Computed values

When FrNa2I2Br [Cm] is calculated with GGA-PBEsol, the formation energy is -1.5 eV per atom.
We ran HSE06 hybrid DFT on LaIrPt [Imma] and found that its lowest optical phonon at the zone centre (negative if imaginary) is 59.31 cm⁻¹.